Crystal  System  Method  Remark  Result
α-cristobalite SiO$_{2}$(101) at a hydroxyl coverage of 4.9 nm⁻² (one OH per silanol Si)  reaction O-GeCl3* + NH3 → O-GeCl2(NH2)* + HCl (co-reactant's ligand exchange; following O-H* + GeCl4 → O-GeCl3* + HCl; the grafted Ge is bonded to one O of the surface), 1.63 nm² supercell  transition-state theory on rev-vdW-DF2//r2SCAN+rVV10  r2SCAN+rVV10 missed its lab check on barriers; the products lie above the transition state  log10(k/s⁻¹) from the adsorbed state at 300 °C 8.1; log10(k/s⁻¹) from the adsorbed state at 400 °C 8.7
β-Si3N4(0001) with 6.0 NH2 and 6.0 NH per nm²  reaction N-H* + N-Zr(NMe2)3* → (N)2Zr(NMe2)2* + HNMe2 (later ligand exchange; following N-H* + Zr(NMe2)4 → N-Zr(NMe2)3* + HNMe2; the grafted Zr is bonded to one NH and one NH2 of the surface), 1.50 nm² cell  transition-state theory on RPBE//r2SCAN+rVV10  r2SCAN+rVV10 missed its lab check on barriers; may be largely strain  log10 of the barrier-crossing rate constant (k in s⁻¹) at 100 °C 4.0; log10 of the barrier-crossing rate constant (k in s⁻¹) at 200 °C 5.9; log10 of the barrier-crossing rate constant (k in s⁻¹) at 300 °C 7.1; log10 of the barrier-crossing rate constant (k in s⁻¹) at 400 °C 8.0